Q: What does r2SCAN+rVV10 give for cubic TbNiSb(100)/cubic BaSnO₃(100)?
A: The interface separation energy is 1.91 J/m2, the shortest interatomic distance across the interface is 1.89 Å and the interface dipole potential is 0.498 eV.

Q: What does r2SCAN+rVV10 give for rutile RuO₂(110)/tetragonal MoSi₂(001)?
A: The interface separation energy is 3.67 J/m2, the shortest interatomic distance across the interface is 1.74 Å and the Φ(RuO₂) − Φ(MoSi₂) is 0.936 eV.

Task: estimate the r2SCAN+rVV10 result for hexagonal Pt₂Ge(10-11)/hexagonal AlN(10-10) (remark: this method failed a lab check: work of separation).
Answer: interface separation energy 2.39 J/m2

Q: What does r2SCAN+rVV10 give for Pnma Ni3B(010) on Fm-3m Na2Te(110), fit 2 (remark: this method failed a lab check: work of separation)?
A: The interface separation energy is 1.32 J/m2.

Q: What does r2SCAN+rVV10 give for Fm-3m LaS(100) on Pm-3m TbHg(100)?
A: The interface separation energy is 1.48 J/m2, the shortest interatomic distance across the interface is 2.76 Å and the Φ(LaS) − Φ(TbHg) is -1.33 eV.

Q: What does r2SCAN+rVV10 give for P21/m HfTe3(001) on P-3m1 BaMg2P2(0001) (remark: this method failed a lab check: work of separation)?
A: The interface separation energy is 0.525 J/m2.

Q: What does r2SCAN+rVV10 give for CsCl-type PrCd(111)/monoclinic ZrO₂(110) (remark: this method failed a lab check: work of separation)?
A: The interface separation energy is 1.57 J/m2.

Q: What does r2SCAN+rVV10 give for trigonal Li₂ZrF₆(10-10)/rhombohedral AlF₃(11-20), lattice match 3?
A: The interface separation energy is 0.794 J/m2, the shortest interatomic distance across the interface is 1.77 Å and the interface dipole potential is -2.82 eV.

Q: What does r2SCAN+rVV10 give for cubic NaBr(100)/trigonal La₂O₂S(01-11), lattice match 2?
A: The interface separation energy is 0.294 J/m2, the shortest interatomic distance across the interface is 2.39 Å and the interface dipole potential is 0.0850 eV.

Task: estimate the r2SCAN+rVV10 result for fcc Cu(100)/marcasite-type CuSe₂(010).
Answer: interface separation energy 1.62 J/m2, shortest interatomic distance across the interface 2.37 Å and Φ(Cu) − Φ(CuSe₂) -0.643 eV

Task: estimate the r2SCAN+rVV10 result for perovskite YScO₃(100)/cubic ZnS(100), lattice match 2.
Answer: interface separation energy 0.917 J/m2, shortest interatomic distance across the interface 1.94 Å and interface dipole potential -1.03 eV

Task: estimate the r2SCAN+rVV10 result for Fm-3m Ir(100) on I4/mcm Mo2B(001).
Answer: interface separation energy 7.05 J/m2, shortest interatomic distance across the interface 2.60 Å and Φ(Ir) − Φ(Mo₂B) 0.760 eV

Task: estimate the r2SCAN+rVV10 result for cubic Ar(110)/monoclinic YTaO₄(001).
Answer: interface separation energy 0.152 J/m2, shortest interatomic distance across the interface 3.21 Å and interface dipole potential -0.519 eV

Task: estimate the r2SCAN+rVV10 result for Pt(001)/Sr-terminated SrHfO₃(010) (remark: this method failed a lab check: a work of adhesion's change between two substrates).
Answer: work of interfacial separation per unit area 1.51 J/m2, adhesion work (no more than twice the surface energy of the metal) 1.51 J/m2 and angle of contact 113 deg

Q: What does r2SCAN+rVV10 give for B2 HoMg(100)/TiSi₂(111) (Fddd)?
A: The interface separation energy is 3.17 J/m2, the shortest interatomic distance across the interface is 2.72 Å and the Φ(HoMg) − Φ(TiSi₂) is -1.53 eV.

Task: estimate the r2SCAN+rVV10 result for cubic ZnSe(110)/orthorhombic Ge₂ON₂(110).
Answer: interface separation energy 0.597 J/m2, shortest interatomic distance across the interface 1.96 Å and interface dipole potential -0.673 eV